DFT results

Q: What does PBEsol+D3(BJ) give for a neutral Se-on-S antisite (site 2 of 2) in In3Se2S (P3m1) (36-atom cell, from the pure elements) (remark: doubtful: it includes the strain energy of another functional's geometry)?
A: The formation energy is 0.27 eV.

Task: estimate the PBEsol result for a neutral P-on-As antisite in InB3P2As2 (Amm2) (72-atom cell, from the pure elements).
Answer: formation energy -0.56 eV

Q: What does TM give for neutral antisite aluminum on the tin sublattice in Pt5AlSn (P4/mmm, no. 123) (28-atom cell, from the pure elements) (remark: doubtful: it includes the strain energy of another functional's geometry)?
A: The formation energy is -0.36 eV.

Task: estimate the HSE06 result for a neutral yttrium vacancy defect (next to 2 Pt and 14 Zn) in Y3Pt2Zn9 (C2/m, no. 12) (28-atom cell, from the pure elements) (remark: doubtful: it includes the strain energy of another functional's geometry).
Answer: formation energy 3.29 eV

Q: What does HSE06 give for a neutral rhodium vacancy defect in CaMg2Rh (Pnma, no. 62) (32-atom cell, from the pure elements) (remark: doubtful: it includes the strain energy of another functional's geometry)?
A: The formation energy is 1.91 eV.

Q: What does PET-OMat-S (machine-learned potential) give for neutral antisite arsenic on the gallium sublattice (site 2 of 3) in In5Ga3As5Sb3 (Cm, no. 8) (48-atom cell, from the pure elements)?
A: The formation energy is 1.08 eV.

Task: estimate the PET-OMAD-S (machine-learned potential) result for neutral carbon at an interstitial site in Pd13Cu3 (Amm2, no. 38) (32-atom cell, Pd-rich).
Answer: formation energy 0.66 eV

Task: estimate the r2SCAN result for neutral nitrogen at an interstitial site in Sc6ZnAl5 (Cmmm, no. 65) (36-atom cell, from the pure elements).
Answer: formation energy -3.00 eV